Calculated properties

When ordered MgTe$_{0.5}$Se$_{0.5}$ (P$\bar{4}$m2, tetragonal) is calculated with G0W0 from HSE06, the smallest direct quasiparticle gap from G0W0 on top of HSE06 is 3.83 eV and the excess of the smallest direct quasiparticle bandgap over the fundamental one in one-shot GW from HSE06 is 0.00 eV.

When a (0 0 1) slab of Fe$_{13}$Co$_{2}$ (C2/m, monoclinic) is calculated with DFT (r2SCAN), the E$_{surf}$ is 2.46 J/m2.

We ran r2SCAN+U on Nb$_{4}$VO$_{12}$ (P1, triclinic) (remark: the magnetic order is undecided) and found that its maximum on-site magnetic moment is 0.76 Bohr magnetons, its μ$_{0M}$ is 0.05 T and its magnetic energy difference ΔE = E$_{other}$ − E$_{FM}$ (lowest-energy other order) is 0.0 meV per magnetic atom.

When a (01$\bar{1}$5) slab of Sb$_{8}$S$_{3}$ (R$\bar{3}$m, rhombohedral) is calculated with r2SCAN+rVV10, the WF is 4.46 eV.